Simulation summary

AgKSe in P4/nmm, no. 129, (100) surface plane, 13.3-Å-thick slab / HSE06 / ionization potential 4.08 eV
Al₃Co₃Si in R3̄m, no. 166, Bi(Si), 1 of 4 replaced / r2SCAN / density of states within about 0.4 eV of the Fermi level 0.390 states/eV per atom / spin polarisation near the Fermi level 12.47 % / largest spin moment on one atom 0.636 μB
Ga2TeS, Sn substituting for Ga (next to 1 Ga and 3 Te) in a sheet, 1 in 18 / HSE06 (remark: doubtful) / net spin moment of the cell 1 μB
BiS₄ScTl₂ in P2/m, no. 10, neutral Vac(Tl) (site 1 of 2), 32-atom simulation cell, with respect to the elemental phases / optB88-vdW (remark: doubtful: it includes the strain energy of another functional's geometry) / defect formation energy 1.42 eV
zircon-type ZrSiO₄, Sb(Si), 1 of 6 replaced / r2SCAN+rVV10 / net spin moment of the cell 0.993 μB / largest spin moment on one atom 0.133 μB
C₂GaZr₃ in P6₃/mmc, no. 194, neutral Zr(Ga), calculated in a cell of 36 atoms / LDA / density of states within about 0.4 eV of the Fermi level 0.333 states/eV per atom
Nb3Al8 in C2/m, (100) surface, 13.8 Å film / PBEsol / density of states within about 0.2 eV of the Fermi level 0.395 states/eV per atom
InMgNi in Pnma, no. 62, (010) surface plane, 10.7-Å-thick slab / PBEsol / density of states within about 0.2 eV of the Fermi level 0.513 states/eV per atom
NiAg3In6 in P3m1, neutral In vacancy (next to 5 Ag and 6 In), 30-atom cell, from the pure elements / TM (remark: doubtful: it includes the strain energy of another functional's geometry) / defect formation energy 0.93 eV
BaS₄Ti in C2/c, no. 15, (001) surface plane, 13.9-Å-thick slab / r2SCAN / electron affinity 3.87 eV
AsTa₃ in I4̄, no. 82 / r2SCAN / energy of formation -0.38 eV per atom
Ni2SiO4 in Fd-3m, Cu substituting for Ni, 1 in 8 / r2SCAN50 / theoretical widest gap near the Fermi level 8.756 eV / theoretical gap between filled and empty levels 8.756 eV / net spin moment of the cell 15 μB / largest spin moment on one atom 1.808 μB
Mn4FeNi5 in C2/m / r2SCAN / volume 12.3 Å³ per atom
C₅HfNbTi₃ in I4mm, no. 107, neutral Vac(C) (next to 6 Ti), 50-atom simulation cell, with respect to the elemental phases / r2SCAN / defect formation energy 0.99 eV
GaO₂Pd in R3̄m, no. 166, (112̄0) surface plane, 7.3-Å-thick slab / r2SCAN / mean distance to the nearest neighbour 1.928 Å / distance between the film's outermost nuclei 5.912 Å / shortest distance between two atoms 1.833 Å
As₂BaCu₂O₂Sr₃ in Pm, no. 6 / HSE06 / theoretical band gap 1.34 eV